DFT results

Compound; Symmetry; Case; Method; Conduction-band effective mass [m_0]
ordered Sn₀.₂Si₀.₈C; R3m, rhombohedral; (101̄0) plane strained biaxially by -0.75%; PBE+D3(BJ); 0.37
ordered Sr₀.₅Ca₀.₅HfO₃; Fm3̄m, cubic; -; LDA+U; 0.49
ordered Si₁.₅Ge₁.₅N₄; R3, rhombohedral; under uniaxial strain of +4.5% in the [0001] direction, other dimensions fixed; PBE+D3(BJ); 0.30
KNCO; R3m; -; DFT-PBEsol; 0.67